Computed values

1. monoclinic HfO2 (space group P21/c), (010) surface, 10.3 Å film: LAK ionization potential 3.9 eV
2. rhombohedral elemental antimony, (0001) slab, 3.7 Å thin film: DFT (PBE) ionization potential 5.1 eV
3. rutile germanium oxide (space group P4_2/mnm), (110) slab, 12.5 Å thin film: DFT (r2SCAN) ionization potential 8.3 eV
4. magnesium metatitanate, slab cut parallel to the (0001) plane, thickness ~9 Å, Sr replacing the outermost Mg atoms: DFT (PBE) ionization potential 2.8 eV
5. tungsten molybdenum oxide WMoO6 (space group Pmc2_1), two-dimensional (2D) nanosheet, 2-layer: DFT-LDA (remark: doubtful) ionization potential 9.1 eV
6. 2H-silver cobaltite, (11-20) slab, 7.1 Å thin film: DFT (r2SCAN) ionization potential 4.7 eV
7. Bi3SbTe4Se2, sheet: HSE06@PBE (remark: doubtful) ionization potential 5.6 eV
8. scandium gallium aluminum nitride Sc2GaAlN4 (space group P4/mmm), (110) slab, 10.8 Å thin film: DFT (PBE) ionization potential 3.7 eV